According to HSE06, Al on C's site next to S on C's site in C [Fd-3m] (charge 0, spin 1/2, about Cs symmetry, nucleus: C with 4 C at 1.51 to 1.58 Å, 2.43 Å from the atom with the most spin, mean of 2 alike) has an isotropic HFCC for ¹³C of 25.0 MHz, an anisotropic ¹³C HFC A_aniso (A∥ = A_iso + 2A_aniso) of -0.80 MHz, an integrated spin magnetization in the atom's Voronoi volume of 0.011 electrons and a spin-up minus spin-down s occupation in the atom's PAW sphere of 0.003 electrons.